First-principles data

Crystal	Space group	System	Functional	Remark	Result
CoSi₂	Fm3̄m	unsupported (111) film with a thickness of 3.07 nm, made, 30 atomic layers, Si termination top and bottom, bulk-truncated d12(Si–Co) = 0.77 Å, ordered O adatoms (8.2 nm⁻²) on the top face only, 300 K, I ∥ [12̄1]	RPBE on rescaled r²SCAN geometries	not checked against measurements	Sharvin conductance per width GSh/W at a Fermi-level offset of -0.2 eV 30.4 G₀/nm; Sharvin conductance per width GSh/W at a Fermi-level offset of -0.1 eV 28.9 G₀/nm; Sharvin conductance per width GSh/W at a Fermi-level offset of +0.1 eV 25.8 G₀/nm; Sharvin conductance per width GSh/W at a Fermi-level offset of +0.2 eV 24.1 G₀/nm
bare Ru(0001) surface	-	HfCl4 adsorbed on a full inhibitor layer of 1,2,4-triazole (bound by triazole → C2H3N3*; 3.8 per nm²), less one molecule per cell,, in-plane cell area 1.57 nm²	transition-state theory on r²SCAN+rVV10	not checked against measurements; with estimated vibrations	activation energy for molecular desorption from the Arrhenius equation at 250 °C 2.74 eV; log10 of the frequency factor for molecular desorption in s⁻¹ at 250 °C 17.6; log10[k_des,mol (s⁻¹)] at 150 °C -15.1; log10[k_des,mol (s⁻¹)] at 250 °C -8.8; log10[k_des,mol (s⁻¹)] at 350 °C -4.6
N_O in amorphous In-Ga-Zn-O (In:Ga:Zn = 1:1:4)	-	O site, first-shell Zn at 1.94, 1.99, 2.01 and 2.02 Å in the undefected cell	DFT-HSE06	a learned potential made the glass; not checked against measurements, and a related check on crystals missed; a single hole may be bound too weakly; one site in one model; may include the glass's own relaxation; includes a lasting rearrangement of the glass	donor ionization energy (1+/0) 0.75 eV; E(1+/0) - E_VBM 1.65 eV
the gas-phase reaction Al(CH3)2Br → Al(CH2)Br + CH4	-	-	r²SCAN+rVV10//PBE0-D3(BJ)	the same calculation in ωB97M-V missed its lab check on main-group barriers	activation enthalpy ΔH‡ at 298 K, one step 315.6 kJ/mol
CH₂CCCCH adsorbate on Mo(110)	-	-	rev-vdW-DF2	-	minimum bond length from adsorbed-species carbon to surface molybdenum 2.16 Å; longest intra-adsorbate C-H bond length 1.10 Å; longest C-C bond length in the adsorbate 1.43 Å
GaN(0001) surface with hydrogen adatoms	-	reaction GaCH3(g) + H* → GaH(CH3)* (insertion in a surface bond) at a surface Ga atom, 0.75 ML H coverage, 1.05 nm² surface cell	r²SCAN+rVV10	not checked against measurements; other bonds change too	reverse barrier 1.32 eV
Ti in place of one Cu atom 4.1 Å below the Cu(111) surface	-	-	rev-vdW-DF2	-	height h of Ti above the top atoms of the bare surface -4.09 Å; Ti off-centering distance 0.06 Å; shortest Ti–Cu distance 2.57 Å; partial charge on Ti from Bader analysis 1.23 e; maximum host-atom displacement 0.08 Å
diamond cubic Si	-	point defect Znᵢ	r²SCAN with HSE06 band edges	a lower state may be missing	E(1+/0) - E_VBM 0.86 eV; donor ionization energy (1+/0) 0.28 eV